Calculations on an O atom (bonded to 2 In and 1 Ga; 2.79 Å from the defect) at interstitial H (charge -1; as H on metal; nearest metals In at 1.7 Å, Ga at 1.9 Å, Ga at 2.9 Å, In at 3.4 Å and In at 3.5 Å) in InGaZnO4 (amorphous) with r2SCAN meta-GGA (remark: such values missed their lab check; a learned potential made the glass; usually not the lowest form at this charge) yield a C_Q(¹⁷O) of 5.28 MHz and an electric-field-gradient (EFG) asymmetry η of 0.51.
With r2SCAN-D4/SMD//B3LYP-D4 with 12 explicit outer waters, we obtain for the anation of [Ga(H2O)6]³⁺ by C6H4N3⁻ in aqueous medium to yield [Ga(C6H5N3)(OH)(H2O)4]²⁺ and H2O (ligand, in any protonation state: benzotriazole) (remark: the same calculation in ωB97M-V/SMD missed its lab check; the method's mean absolute error on like measurements is 1.9 log units) a log10 of the stability constant at 25 °C of 5.0.
Calculations on MoO2Cl2 adsorbed on a full inhibitor layer of CF3COOH (bound by CF3COOH → C2OF3* + O* + ½ H2; 3.9 per nm²), less one molecule per cell, on bare molybdenum(110) (1.54 nm² cell) with rev-vdW-DF2//r2SCAN+rVV10 (remark: not checked against measurements) yield a molecular adsorption energy (negative if bound) of -1.87 eV.
Calculations on Ru at the Σ5 symmetric tilt grain boundary on the (310) plane with [001] tilt axis in fcc Rh (substituting for Rh 0.6 Å from the boundary plane, one solute atom per 0.91 nm²) with r2SCAN meta-GGA (remark: this method missed its lab check) yield a ΔE_seg (bulk Rh substitutional reference, negative = exothermic segregation) of 0.05 eV.
Calculations on the hydrolysis in liquid water of the Si–C linkage of a Si(CH3)3-CH3 cluster representing a low-dielectric-constant organosilicate (3 further explicit waters, in pure water, dissociative path) with DLPNO-CCSD(T)/CBS//B3LYP-D4 plus ωB97M-V/SMD solvation (remark: this method missed its lab check) yield a G(reactant complex) − G(separated reactants) at 25 °C of 23.8 kJ/mol, a Gibbs energy of the first transition state relative to the separated reactants (Si-C breaks and H transfer, 25 °C) of 233.0 kJ/mol, a Gibbs energy of the reaction intermediate referenced to the infinitely separated reactants (after bond scission, with no group in its place, 25 °C) of 223.7 kJ/mol and a Gibbs free energy change from the separated reactants to the product complex at 25 °C of -72.7 kJ/mol.
Calculations on chlorine substituting for oxygen in amorphous indium gallium zinc oxide (In:Ga:Zn = 2:3:1) (at an O site originally bonded to Ga at 1.84 Å, Ga at 1.87 Å, In at 2.07 Å, Fermi level at the conduction band minimum, against ½Cl2 and ½O2) with DD-PBE0 (remark: a learned potential made the glass; not checked against measurements; one site in one model; the ion has left its site, so it's more like an interstitial near a neutral vacancy; includes a lasting rearrangement of the glass) yield a ΔEf (charge -1) of 2.90 eV.
Calculations on an As–B defect pair (AsGe–BGe) in germanium (Ge) (at the measured lattice, charge 0, atom: Ge with 3 Ge at 2.45 to 2.47 Å and 1 As at 2.52 Å, 2.5 Å from the defect) with r2SCAN meta-GGA yield a Ge Bader charge q (ground state) of 0.10 e and a defect-induced change in the Bader charge on germanium of 0.10 e.
With HSE06 ΔSCF on r2SCAN+rVV10 geometries, we obtain for a surface Al atom (bonded to 3 O, and to N of the adsorbate; 0.4 Å above the adsorbate-free surface's top heavy atom; one of 2 alike) beside the adsorbed product of the step Hf(NEtMe)4 → Hf(NEtMe)3* + NEtMe* on clean α-Al2O3(0001) surface (coverage 0.73 per nm²) (remark: its lab check passed, but had no case like this; the product may have lower forms) an Al 2p3/2 core-level shift with respect to the substrate line of -0.51 eV.
Calculations on a P vacancy (VP) in gallium phosphide (GaP) (charge 0, spin 1/2, about Cs symmetry, nucleus: P with 4 Ga at 2.35 to 2.39 Å, 4.54 Å from the atom with the most spin, mean of 2 alike) with HSE06 hybrid DFT (remark: this charge is never the stable one; the isotropic part lacks core polarization) yield a ³¹P HFC Axx (principal value of smallest magnitude) of 51.7 MHz, an intermediate-magnitude principal value of the ³¹P hyperfine tensor of 52.5 MHz and a ³¹P principal hyperfine coupling constant (largest in magnitude) of 79.2 MHz.
With r2SCAN meta-GGA, we obtain for an Al dopant on a Si site (AlSi) in β-silicon nitride (space group P63/m) (charge -1) an on-site force constant of Al along the softest direction of 24.1 eV/Å², an on-site force constant of Al along the intermediate principal axis of 26.6 eV/Å² and an Al self-force constant along the stiffest principal axis of 29.4 eV/Å².
With r2SCAN molecular dynamics, we obtain for the recoil ejection of Br from the surface of Br-terminated Si(100)-(2×1) (one Br per dimer atom) (kick along the outward normal to the Br atom, which has 1 Br-Si bond to the surface and is outermost, 1.18 nm² cell at 0 K) (remark: not checked against measurements) an estimated residual outward kinetic energy of Br after escape, for a recoil energy of 4.879 eV of 0.16 eV and an estimated residual outward kinetic energy of Br after escape, for a recoil energy of 5.238 eV of 0.66 eV.
Calculations on an N atom (in NH2; bonded to 2 H, and to 2 Ir of the surface) of the adsorbed product of the step NH3 → NH2* + H* (NH3 dissociates at a bond to H) on clean (111) surface of iridium (coverage 0.98 per nm²) with r2SCAN on r2SCAN+rVV10 geometries (remark: the product may have lower forms) yield a ground-state q_Bader(N) of -1.11 e, a net Bader charge of the core-ionized nitrogen atom, core-hole charge included of -1.20 e and an adsorbate Bader electron gain in the core-hole state (overstates charge transfer) of 0.68.
Calculations on interstitial Cu (Cu_i) in low quartz (silica) (charge +2, spin 1/2, about C1 symmetry, nucleus: Si with 4 O at 1.57 to 1.69 Å, 2.76 Å from the atom with the most spin, the lower in isotropic coupling's size of 2 such) with r2SCAN on HSE06 geometries yield an atomic spin population (Voronoi partitioning) of -0.001 electrons.
Calculations on the reaction EtI → I* + C2H5* (EtI = iodoethane) on bare Ru(0001) (1.01 nm² cell, gas at 10 Pa) with transition-state theory on optB88-vdW//r2SCAN+rVV10 (remark: r2SCAN+rVV10 missed its lab check on sticking probabilities; its electronic state is in doubt; with estimated vibrations) yield a log10 of the first-order rate constant for reaction of the adsorbed species, in s⁻¹, at 250 °C of 12.0.
With r2SCAN on r2SCAN+rVV10 geometries, we obtain for the adsorbed product of the step MoCl3* → MoCl2* + Cl* (earlier: MoCl5 dissociates at its bond to Cl, then the fragment gives Cl to the face) on clean (110) surface of tungsten (coverage 0.88 per nm²) (remark: one Cl had left the Mo atom beforehand, which the equation doesn't show; the product may have lower forms) a surface work function in the presence of the adsorbate of 4.16 eV.
Calculations on a freestanding (101)-oriented rutile GeO2 (P42/mnm) film 6 cation layers thick (2×1 cell, with 1 NH3 taken up on each face per 46 Å² cell) with r2SCAN+rVV10 (remark: not checked against measurements) yield a bond length averaged over cation layer 1 as counted from each of the two surfaces of 1.870 Å, a bond length averaged over cation layer 2 as counted from each of the two surfaces of 1.888 Å and a bond length averaged over cation layer 3 as counted from each of the two surfaces of 1.888 Å.